Simulation summary

Crystal & Space group & System & Method & Remark & Result \\
\hline
pyrochlore La2Hf2O7 & Fd-3m & (111) surface & DFT (r2SCAN) & - & surface energy 1.2 J/m² \\
IrZrLa & P4/nmm & - & DFT (r2SCAN) & - & bulk modulus 98 GPa \\
IrRu$_{3}$O$_{8}$ & Immm & - & r2SCAN+DMFT at 600 K & with mostly assumed scattering & paramagnet's electronic thermal conductivity at 600 K by DMFT 19.6 W/(m K) \\
Fe$_{5}$YB$_{2}$ & Immm & - & DFT (r2SCAN) & - & ratio of the second-greatest to the greatest of the three principal plasma energies 0.98; share of sunlight that a flat surface absorbs 41 %; transmittance of daylight through a film 10 nm thick 21 %; plasmonic quality −ε1/ε2 at 633 nm 0.03; reflectance at 633 nm 57 %; contrast of the reflectance between polarisations at 633 nm 7 points \\
Y4MgCu & F-43m & - & DFT (r2SCAN) & - & shear modulus 22 GPa; Young's modulus 58 GPa \\
SnAg$_{3}$Pd$_{6}$ & P2/m & temperature: 300 & Boltzmann equation in r2SCAN & - & mean width of the phonons, as a share of their frequency, in r2SCAN at 300 K 2.7 %; share of the lattice thermal conductivity that is tunnelling between modes in r2SCAN at 300 K 13.96 % \\
MgHg3Te4 & P-43m & - & strained cells' levels (r2SCAN, without spin-orbit coupling) & - & electrons' deformation potential 5.1 eV \\
AuSi & Cmcm & - & DFT (r2SCAN) & - & shear modulus 29 GPa; Young's modulus 76 GPa \\
CsCl-type LiHg & Pm-3m & (210) surface & DFT (r2SCAN) & - & surface energy 0.6 J/m² \\
ordered CuGaTe$_{1.5}$S$_{0.5}$ & C2 & - & perturbation theory (r2SCAN) & - & electronic permittivity, as AMSET was given it 10.8 \\
AlCu & Pm$\bar{3}$m & (1 1 0) face & DFT (r2SCAN) & - & surface energy 0.8 J/m² \\
GaBiS$_{3}$ & P2$_{1}$/m & - & derived from AMSET without the carriers' screening of phonons (r2SCAN's bands fitted to HSE06's, with spin-orbit coupling), and from the phonons' Boltzmann equation (r2SCAN+rVV10) & - & peak figure of merit with electrons at 600 K for the lattice scaled from 300 K 0.142 \\
Pb$_{2}$BO$_{3}$Br & P321 & - & r2SCAN with independent particles and HSE06's gap, at long wavelengths & - & long-wave birefringence by independent particles 0.017; long-wave refractive index by independent particles 1.99 \\
Rh$_{12}$Sr$_{2}$Si$_{7}$ & P$\bar{6}$ & compare: mixture & DFT (LDA) & - & volume in LDA 14.50 Å³ per atom; formation energy in LDA -0.878 eV per atom \\
ordered CuAlTe$_{1.5}$S$_{0.5}$ & C2 & - & DFT (r2SCAN) & - & lattice thermal conductivity along a at 300 K by the Boltzmann equation in r2SCAN 7.43 W/(m K); lattice thermal conductivity along b at 300 K by the Boltzmann equation in r2SCAN 6.26 W/(m K); lattice thermal conductivity along c at 300 K by the Boltzmann equation in r2SCAN 6.87 W/(m K); free path beyond which half of the heat is carried at 300 K by the Boltzmann equation in r2SCAN 162.0 nm; mean lattice thermal conductivity with one isotope of each element at 300 K by the Boltzmann equation in r2SCAN 7.02 W/(m K); share of the heat-carrying phonons' scattering that is by four-phonon collisions at 300 K by the Boltzmann equation in r2SCAN 12.3 % \\
AlV$_{4}$C$_{3}$ MAX phase & - & - & linear response in r2SCAN & - & electron-phonon coupling λ 0.23 \\